homogeneous gas reaction in which BF$_{3}$ and BCl$_{3}$ swap ligands to yield BClF$_{2}$ and BCl$_{2}$F | transition-state theory with Eckart tunneling on PBE0-D3(BJ)//ωB97X-D3(BJ) (remark: not checked against measurements) | decadic logarithm of the reaction rate constant in cm³ per molecule per second at 100 °C in the high-pressure limit -23.1 | decadic logarithm of the reaction rate constant in cm³ per molecule per second at 200 °C in the high-pressure limit -21.3 | decadic logarithm of the reaction rate constant in cm³ per molecule per second at 300 °C in the high-pressure limit -20.0 | decadic logarithm of the reaction rate constant in cm³ per molecule per second at 400 °C in the high-pressure limit -19.1
gas-phase ligand exchange MoH2Cp2 + AlH3 → MoH3Cp + AlH2Cp | transition-state theory with Eckart tunneling on PW6B95-D3(BJ)//ωB97X-D3(BJ) (remark: not checked against measurements; in ωB97M-V at 300 °C it's limited by the products' separation, so only an upper bound; needs a change of spin, so may be far slower) | triplet-channel log₁₀[k$_{∞}$(100 °C)/(cm³ molecule⁻¹ s⁻¹)] -39.3 | triplet-channel log₁₀[k$_{∞}$(200 °C)/(cm³ molecule⁻¹ s⁻¹)] -31.9 | triplet-channel log₁₀[k$_{∞}$(300 °C)/(cm³ molecule⁻¹ s⁻¹)] -27.2 | triplet-channel log₁₀[k$_{∞}$(400 °C)/(cm³ molecule⁻¹ s⁻¹)] -23.8
the gas-phase abstraction Rh(Me-amd)(CO)2 + H → Rh(CH3NC(CH2)NCH3)(CO)2 + H2, Me-amd: N,N'-dimethylacetamidinate | transition-state theory with Eckart tunneling on PBE0-D3(BJ)//ωB97X-D3(BJ) (remark: not checked against measurements) | decadic logarithm of the reaction rate constant in cm³ per molecule per second at 100 °C in the high-pressure limit -13.9 | decadic logarithm of the reaction rate constant in cm³ per molecule per second at 200 °C in the high-pressure limit -13.4 | decadic logarithm of the reaction rate constant in cm³ per molecule per second at 300 °C in the high-pressure limit -13.0 | decadic logarithm of the reaction rate constant in cm³ per molecule per second at 400 °C in the high-pressure limit -12.7
gas-phase reaction Ru(C2H5)Cp(CO)2 + Si(OH)(OSiH3)3 → RuCp(OH)(CO)2 + Si(OSiH3)3(CH2CH3), second reactant: a molecular model of a lone silanol; surface modeled: silica | transition-state theory with Eckart tunneling on r2SCAN-D4//ωB97X-D3(BJ) (remark: not checked against measurements) | decadic logarithm of the reaction rate constant in cm³ per molecule per second at 100 °C in the high-pressure limit -51.3 | decadic logarithm of the reaction rate constant in cm³ per molecule per second at 200 °C in the high-pressure limit -44.3 | decadic logarithm of the reaction rate constant in cm³ per molecule per second at 300 °C in the high-pressure limit -39.7 | decadic logarithm of the reaction rate constant in cm³ per molecule per second at 400 °C in the high-pressure limit -36.4
the gas-phase protolysis Ir(acac)(cod) + N2H4 → Ir(NH2NH)(cod) + Hacac, Hacac: acetylacetone (enol), acac: acetylacetonate, cod: 1,5-cyclooctadiene | transition-state theory with Eckart tunneling on PW6B95-D3(BJ)//ωB97X-D3(BJ) (remark: the same calculation in ωB97M-V missed its lab check on rates) | decadic logarithm of the reaction rate constant in cm³ per molecule per second at 100 °C in the high-pressure limit -26.2 | decadic logarithm of the reaction rate constant in cm³ per molecule per second at 200 °C in the high-pressure limit -23.7 | decadic logarithm of the reaction rate constant in cm³ per molecule per second at 300 °C in the high-pressure limit -22.1 | decadic logarithm of the reaction rate constant in cm³ per molecule per second at 400 °C in the high-pressure limit -20.9
homogeneous gas reaction in which WCl$_{5}$ and SiH$_{2}$Cl$_{2}$ swap ligands to yield WHCl$_{4}$ and SiHCl$_{3}$ | transition-state theory with Eckart tunneling on PBE0-D3(BJ)//ωB97X-D3(BJ) (remark: not checked against measurements; strong spin-orbit coupling is left out) | decadic logarithm of the reaction rate constant in cm³ per molecule per second at 100 °C in the high-pressure limit -21.9 | decadic logarithm of the reaction rate constant in cm³ per molecule per second at 200 °C in the high-pressure limit -20.5 | decadic logarithm of the reaction rate constant in cm³ per molecule per second at 300 °C in the high-pressure limit -19.5 | decadic logarithm of the reaction rate constant in cm³ per molecule per second at 400 °C in the high-pressure limit -18.8
gas-phase silylation Ir(CH2CHCHCH2)Cp + SiH4 → Ir(CH2CHCHCH2)(SiH3) + CpH | transition-state theory with Eckart tunneling on r2SCAN-D4//ωB97X-D3(BJ) (remark: not checked against measurements; in ωB97M-V at 300 °C it's limited by the products' separation, so only an upper bound) | decadic logarithm of the reaction rate constant in cm³ per molecule per second at 100 °C in the high-pressure limit -32.9 | decadic logarithm of the reaction rate constant in cm³ per molecule per second at 200 °C in the high-pressure limit -27.2 | decadic logarithm of the reaction rate constant in cm³ per molecule per second at 300 °C in the high-pressure limit -23.6 | decadic logarithm of the reaction rate constant in cm³ per molecule per second at 400 °C in the high-pressure limit -21.2
gas-phase reaction Hf(CH3O)3Cp + Si(OH)(NH2)3 → Hf(OSi(NH2)3)(CH3O)3 + CpH, second reactant: a molecular model of a silanol on nitride; surface modeled: silicon nitride | transition-state theory with Eckart tunneling on PW6B95-D3(BJ)//ωB97X-D3(BJ) (remark: not checked against measurements; another of the model's groups binds in the highest saddle, which may lie too low) | decadic logarithm of the reaction rate constant in cm³ per molecule per second at 100 °C in the high-pressure limit -19.2 | decadic logarithm of the reaction rate constant in cm³ per molecule per second at 200 °C in the high-pressure limit -18.9 | decadic logarithm of the reaction rate constant in cm³ per molecule per second at 300 °C in the high-pressure limit -18.6 | decadic logarithm of the reaction rate constant in cm³ per molecule per second at 400 °C in the high-pressure limit -18.3
gas-phase oxidative addition IrCp(CO) + CH3OH → IrH(CH3O)Cp(CO) | transition-state theory with Eckart tunneling on PBE0-D3(BJ)//ωB97X-D3(BJ) (remark: the same calculation in ωB97M-V missed its lab check on rates; needs a change of spin, so may be far slower; overstated, as the saddle lies below the reactants; may be far slower at low pressure; a path in another spin may be far faster; strong spin-orbit coupling is left out) | log10 k (k in cm³ molecule⁻¹ s⁻¹, 100 °C, singlet path, high-pressure limit) -10.3 | log10 k (k in cm³ molecule⁻¹ s⁻¹, 200 °C, singlet path, high-pressure limit) -11.3 | log10 k (k in cm³ molecule⁻¹ s⁻¹, 300 °C, singlet path, high-pressure limit) -12.0 | log10 k (k in cm³ molecule⁻¹ s⁻¹, 400 °C, singlet path, high-pressure limit) -12.4
the gas-phase abstraction HfCl4 + SiH3 → HfCl3 + SiH3Cl | transition-state theory with Eckart tunneling on ωB97M-V//ωB97X-D3(BJ) (remark: not checked against measurements; strong spin-orbit coupling is left out) | decadic logarithm of the reaction rate constant in cm³ per molecule per second at 100 °C in the high-pressure limit -16.2 | decadic logarithm of the reaction rate constant in cm³ per molecule per second at 200 °C in the high-pressure limit -15.5 | decadic logarithm of the reaction rate constant in cm³ per molecule per second at 300 °C in the high-pressure limit -15.0 | decadic logarithm of the reaction rate constant in cm³ per molecule per second at 400 °C in the high-pressure limit -14.7
the gas-phase oxidative addition Ir(acac) + CH3OH → IrH(CH3O)(acac), acac: acetylacetonate | transition-state theory with Eckart tunneling on PW6B95-D3(BJ)//ωB97X-D3(BJ) (remark: the same calculation in ωB97M-V missed its lab check on rates; in ωB97M-V at 300 °C it's limited by collisions, so only an upper bound; overstated, as the saddle lies below the reactants; may be far slower at low pressure) | decadic logarithm of the reaction rate constant in cm³ per molecule per second at 100 °C in the high-pressure limit -9.4 | decadic logarithm of the reaction rate constant in cm³ per molecule per second at 200 °C in the high-pressure limit -9.3 | decadic logarithm of the reaction rate constant in cm³ per molecule per second at 300 °C in the high-pressure limit -9.4 | decadic logarithm of the reaction rate constant in cm³ per molecule per second at 400 °C in the high-pressure limit -9.8
homogeneous gas reaction in which CuCl and SiH(CH$_{3}$)$_{3}$ swap ligands to yield CuH and SiCl(CH$_{3}$)$_{3}$ | transition-state theory with Eckart tunneling on PBE0-D3(BJ)//ωB97X-D3(BJ) (remark: not checked against measurements; overstated, as the saddle lies below the reactants; the pair may be trapped as a complex) | decadic logarithm of the reaction rate constant in cm³ per molecule per second at 100 °C in the high-pressure limit -12.0 | decadic logarithm of the reaction rate constant in cm³ per molecule per second at 200 °C in the high-pressure limit -12.3 | decadic logarithm of the reaction rate constant in cm³ per molecule per second at 300 °C in the high-pressure limit -12.5 | decadic logarithm of the reaction rate constant in cm³ per molecule per second at 400 °C in the high-pressure limit -12.6
homogeneous gas reaction in which MoF$_{6}$ and Al(CH$_{3}$)$_{2}$Cl swap ligands to yield MoClF$_{5}$ and Al(CH$_{3}$)$_{2}$F | transition-state theory with Eckart tunneling on PW6B95-D3(BJ)//ωB97X-D3(BJ) (remark: not checked against measurements) | decadic logarithm of the reaction rate constant in cm³ per molecule per second at 100 °C in the high-pressure limit -15.8 | decadic logarithm of the reaction rate constant in cm³ per molecule per second at 200 °C in the high-pressure limit -15.5 | decadic logarithm of the reaction rate constant in cm³ per molecule per second at 300 °C in the high-pressure limit -15.3 | decadic logarithm of the reaction rate constant in cm³ per molecule per second at 400 °C in the high-pressure limit -15.2
gas-phase abstraction reaction of H atoms with SiH(CH$_{3}$)$_{3}$ to give Si(CH$_{3}$)$_{3}$ and H$_{2}$ | transition-state theory with Eckart tunneling on PBE0-D3(BJ)//ωB97X-D3(BJ) (remark: a lower saddle may exist) | decadic logarithm of the reaction rate constant in cm³ per molecule per second at 100 °C in the high-pressure limit -10.3 | decadic logarithm of the reaction rate constant in cm³ per molecule per second at 200 °C in the high-pressure limit -10.2 | decadic logarithm of the reaction rate constant in cm³ per molecule per second at 300 °C in the high-pressure limit -10.2 | decadic logarithm of the reaction rate constant in cm³ per molecule per second at 400 °C in the high-pressure limit -10.1
gas-phase reaction C6H5NH2 + cyclo[OSiH2OSiH2OSiH2] → C6H5NHSiH2OSiH2OSiH2OH, second reactant: a molecular model of a siloxane ring of three Si; surface modeled: silica | transition-state theory with Eckart tunneling on r2SCAN-D4//ωB97X-D3(BJ) (remark: not checked against measurements) | decadic logarithm of the reaction rate constant in cm³ per molecule per second at 100 °C in the high-pressure limit -31.3 | decadic logarithm of the reaction rate constant in cm³ per molecule per second at 200 °C in the high-pressure limit -27.9 | decadic logarithm of the reaction rate constant in cm³ per molecule per second at 300 °C in the high-pressure limit -25.7 | decadic logarithm of the reaction rate constant in cm³ per molecule per second at 400 °C in the high-pressure limit -24.1
gas-phase reaction Hf(CH3O)(MeCp)2(CH3) + cyclo[OSiH2OSiH2] → Hf(OSiH2OSiH2CH3)(CH3O)(MeCp)2, second reactant: a molecular model of a siloxane ring of two Si; surface modeled: silica | transition-state theory with Eckart tunneling on PBE0-D3(BJ)//ωB97X-D3(BJ) (remark: not checked against measurements) | decadic logarithm of the reaction rate constant in cm³ per molecule per second at 100 °C in the high-pressure limit -20.4 | decadic logarithm of the reaction rate constant in cm³ per molecule per second at 200 °C in the high-pressure limit -19.5 | decadic logarithm of the reaction rate constant in cm³ per molecule per second at 300 °C in the high-pressure limit -18.8 | decadic logarithm of the reaction rate constant in cm³ per molecule per second at 400 °C in the high-pressure limit -18.3